Calculated properties

At the PBEsol + SOC + Landauer transport level, Si-decorated Σ3 (112)[1-10] coherent twin boundary of bcc W (substitutional solute on the W site, 8.13 atoms nm⁻²) (remark: the same calculation in r2SCAN missed its lab check on pure metals' clean boundaries; the solute changed the boundary's structure; may not be converged) shows an excess specific resistance relative to the clean boundary of 0.96 fΩ m², a RA of 2.15 fΩ m², an average probability of electron reflection of 62.7 % and a ballistic Landauer conductance per unit area of 0.2921 ×10¹⁵ S/m².
According to PBE0-D3(BJ)/SMD//B3LYP-D4, the nucleophilic cleavage by F⁻ of the Si–N bond in the SiF3-N(SiH3)2 cluster model of Si3N4 in aqueous media (1 further explicit water, etchant at 1 mol/L, associative path) (remark: this method missed its lab check; with so few waters the separated reactants lie too high, so the etchant seems too reactive) has a ΔGRC relative to isolated reactants (T = 25 °C) of 31.3 kJ mol⁻¹, a ΔG for forming the first intermediate, an adduct, from the separate reactants at 25 °C of -70.0 kJ mol⁻¹, a ΔG(separated reactants → transition state 2) for forming the Si–O bond at 25 °C of -35.9 kJ mol⁻¹, a Gibbs free energy of the second intermediate (adduct) relative to the separated reactants at 25 °C of -35.2 kJ mol⁻¹, a Gibbs free energy of TS3 (H transfer) relative to the separated reactants at 25 °C of -0.3 kJ mol⁻¹ and a Gibbs free energy change for forming the third intermediate (adduct) from the isolated reactants at 25 °C of -53.7 kJ mol⁻¹.